First-principles data

r2SCAN-D4//ωB97X-D3(BJ) run on the gas-phase oxidative addition IrH(CO)3 + H2 → IrH3(CO)3 (remark: the same calculation in ωB97M-V missed its lab check on transition metals' reaction enthalpies) finished: molar reaction enthalpy ΔrH at T = 298 K = -84.8 kJ/mol